crystal; symmetry; system; method; remark; result
lithium barium tin oxide Li₂BaSnO₄; I-42m; -; MACE-MPA-0 (machine-learned potential); -; volume 14.5 Å³/atom
hafnium titanium chromium nitride HfTi₂Cr₂N₅; R-3m; -; r2SCAN; not the ground state; "density of states within about 0.2 eV of the Fermi level 0.290 states/eV per atom; largest spin moment on one atom 2.392 μB"
Mn-Fe-Pt-Pd compound MnFe₂Pt₂Pd₅; P4mm; on the lattice of MnFe2Pt2Ni5; PBEsol; -; "density of states within about 0.2 eV of the Fermi level 0.954 states/eV per atom; spin polarisation near the Fermi level 5.13 %; largest spin moment on one atom 2.639 μB"
CsPbCO₃H; P-6m2; at 3 GPa; r2SCAN; -; "lattice constant a 5.364 Å; lattice constant c 4.742 Å; density 5.637 g/cm³; mean distance to the nearest neighbour 1.841 Å; shortest distance from C to its first shell of neighbours 1.291 Å; longest distance from C to its first shell of neighbours 1.291 Å"
Hf₂VS₂Se₄; P-3m1; -0.8% uniaxial strain along [0001]; r2SCAN+rVV10; -; volume 22.6 Å³/atom
manganese iron indium oxide Mn₆FeInO₂; Fm-3m; -; PBEsol; -; net magnetic moment 2.03 μB/atom
cesium rubidium potassium antimonide Cs₃RbK₂Sb₂; P3m1; -; PBEsol; -; formation energy -0.41 eV/atom
TlMgSbBr6; P-31c; -; MS2; doubtful; mean electron effective mass 0.76 m_e
Fe-Mn compound Fe₂Mn; C2/m; +3% uniaxial strain along [010], other dimensions held; PBEsol+DMFT; -; "largest lasting moment of a d shell in the paramagnet 0.934 μB; largest instantaneous moment of a d shell 2.281 μB; mass enhancement of the quasiparticles 2.172"
CdZn2BiSb; P-3m1; -1.5% biaxial strain in the (0001) plane; r2SCAN; -; "lattice constant a 4.295 Å; lattice constant c 15.40 Å; density 7.746 g/cm³; mean distance to the nearest neighbour 2.799 Å; shortest distance from Cd to its first shell of neighbours 3.070 Å; longest distance from Cd to its first shell of neighbours 3.126 Å"
calcium indium bromide CaInBr₆; Fm-3m; -; r2SCAN; -; bulk modulus 23 GPa
Sr3W2N6; I4/mmm; -; PET-MAD-S 1.6 (machine-learned potential); -; volume 14.8 Å³/atom